cubic Rh (space group Fm-3m), pair of substitutional copper (replacing rhodium) and interstitial oxygen atoms, 108-site supercell by r²SCAN → Cu–O interatomic distance (most energetically favourable geometry identified) 1.84 Å